DFT results

Q: What does r²SCAN give for La3NiC4 (space group C2/m)?
A: The La-5d N(EF) per eV per La atom is 0.75, the La-4f N(EF) per eV per La atom is 0.16, the Ni-3d N(EF) per eV per Ni atom is 0.37 and the C-2p N(EF) per eV per C atom is 0.21.

Task: estimate the r²SCAN result for ScZr3Al8 (space group R3m).
Answer: ⟨V_Bader⟩(Sc) 12.3 Å^3, ⟨V_Bader⟩(Zr) 17.8 Å^3 and ⟨V_Bader⟩(Al) 18.3 Å^3

Task: estimate the r²SCAN+U+rVV10 result for MnIn3Br5 (space group I4/mcm).
Answer: zz component of the Mn electric-field-gradient tensor in its principal axis system -1.76 ×10²¹ V/m², (Vxx − Vyy)/Vzz at the Mn site 0.00, magnitude of the Mn quadrupole coupling constant 14.0 MHz and highest ν_NQR(Mn) 4.20 MHz

Task: estimate the r²SCAN result for ScRhAl2 (space group Pnma).
Answer: ⟨V_Bader⟩(Sc) 11.7 Å^3, ⟨V_Bader⟩(Rh) 33.6 Å^3 and ⟨V_Bader⟩(Al) 11.3 Å^3

Q: What does r²SCAN give for Ba2BiZrO6 (space group P-1)?
A: The average volume per atom is 15.7 Å³ per atom.

Task: estimate the r²SCAN result for Ta2Ru3In (space group P4/mmm).
Answer: free-carrier plasma energy without interband screening 3.35 eV, lowest unscreened intraband plasma energy over electric-field directions 0.97 eV, position of the lowest plasmon resonance 16.52 eV, opaque-surface solar absorptance α_sol 47 %, daylight transmission at 10 nm thickness 17 % and bandwidth of hyperbolic dispersion 0.13 eV

Task: estimate the r²SCAN+rVV10 result for RbKSnSe2S (space group P-1).
Answer: occupation n_4p per Rb atom 6.0, occupied Rb 4p band center relative to the valence band maximum -10.02 eV, occupation n_3p per K atom 6.0, occupied K 3p band center relative to the valence band maximum -12.86 eV, occupation n_5s per Sn atom 1.2 and occupied Sn 5s band center relative to the valence band maximum -7.64 eV

Q: What does r²SCAN give for MnAuAl2 (space group P4/mmm)?
A: The bandwidth of hyperbolic dispersion is 0.00 eV and the average interband dielectric loss factor ε″ over the 800–2500 nm band is 19.

Q: What does r²SCAN give for stillwellite-type LaGeBO5 (space group P31)?
A: The C15 is -0.6 GPa.

Q: What does r²SCAN give for Er3CuSnS7 (space group P63)?
A: The Pugh's ductility index (B/G) is 2.13, the speed of sound (longitudinal) is 4.27 km/s, the transverse acoustic velocity is 2.29 km/s, the Debye velocity is 2.56 km/s, the Debye temperature (ΘD) is 277 K and the minimum lattice thermal conductivity κ_min is 0.65 W/m·K.

Q: What does r²SCAN give for Y3MnIr8 (space group R3m)?
A: The maximum sphere-projected spin moment is 4.39 Bohr magnetons.

Q: What does r²SCAN+rVV10 give for Sm(NH2SO3)3·H2O (space group P-1) (remark: 4f levels left out)?
A: The energy above the ground-state hull is 73 meV atom⁻¹ and the theoretical density is 2.92 g/cc.

Task: estimate the r²SCAN + SOC result for LiReO2F4 (space group P-421m).
Answer: valence-band spin splitting 0.00 meV and conduction-band spin splitting 45 meV

Task: estimate the r²SCAN+rVV10 shifted to the HSE06 gap result for Tl2TaBr4Cl2 (space group C2/m).
Answer: n(0) 2.19, clamped-ion dielectric permittivity ε(∞) 4.78, n at 589 nm 2.24, Δn(λ → ∞) 0.031, double refraction for 589 nm light 0.250 and direct optical absorption onset E_onset at 1 μm⁻¹ 1.64 eV

Q: What does r²SCAN+rVV10 give for NbIr2Te6 (space group C2/m)?
A: The occupation n_5p per Te atom is 4.1 and the EF-referenced center of mass of the occupied Te 5p partial DOS is -3.63 eV.

Task: estimate the r²SCAN result for Sr2Pd3Cu (space group P63/mmc).
Answer: ε2 at 0.5 eV excluding the intraband (Drude) term 32, ε2 at 0.75 eV excluding the intraband (Drude) term 37, ε2 at 1 eV excluding the intraband (Drude) term 25, ε2 at 1.25 eV excluding the intraband (Drude) term 25, ε2 at 1.5 eV excluding the intraband (Drude) term 24 and ε2 at 2 eV excluding the intraband (Drude) term 18

Q: What does r²SCAN give for Fe6RhPd (space group Cmmm)?
A: The ε2 at 0.5 eV excluding the intraband (Drude) term is 76, the ε2 at 0.75 eV excluding the intraband (Drude) term is 57, the ε2 at 1 eV excluding the intraband (Drude) term is 34, the ε2 at 1.25 eV excluding the intraband (Drude) term is 29, the ε2 at 1.5 eV excluding the intraband (Drude) term is 23 and the ε2 at 2 eV excluding the intraband (Drude) term is 19.

Task: estimate the r²SCAN result for Pd2PtZn (space group P4/mmm).
Answer: magnitude of the Zn quadrupole coupling constant 3.34 MHz and highest ν_NQR(Zn) 1.00 MHz

Task: estimate the r²SCAN result for CaLuNi2Al4 (space group Amm2).
Answer: ε2 at 3 eV excluding the intraband (Drude) term 13 and ε2 at 5 eV excluding the intraband (Drude) term 7.0

Q: What does r²SCAN give for Ba3Ag4Al2 (space group C2/m)?
A: The ε2 at 3 eV excluding the intraband (Drude) term is 5.7 and the ε2 at 5 eV excluding the intraband (Drude) term is 4.4.

Task: estimate the r²SCAN result for SrRhZn3 (space group P4/nmm).
Answer: optical absorption per unit volume of a small spherical particle in water between 400 and 700 nm 23 μm²/μm³ and optical absorption per unit volume of a small spherical particle in water between 700 and 1350 nm 5.6 μm²/μm³

Task: estimate the r²SCAN result for Y5AlSe4 (space group I4/m).
Answer: occupation n_4d per Y atom 2.1, occupation n_3p per Al atom 2.5, EF-referenced center of mass of the occupied Al 3p partial DOS -1.31 eV, occupation n_4p per Se atom 4.6 and EF-referenced center of mass of the occupied Se 4p partial DOS -4.89 eV

Task: estimate the r²SCAN+rVV10 result for Y4Rh3Bi8 (space group P-4m2).
Answer: formation energy -0.64 eV per atom

Task: estimate the r²SCAN result for CuInGa3 (space group P21/m).
Answer: bandwidth of hyperbolic dispersion 0.00 eV and average interband dielectric loss factor ε″ over the 800–2500 nm band 104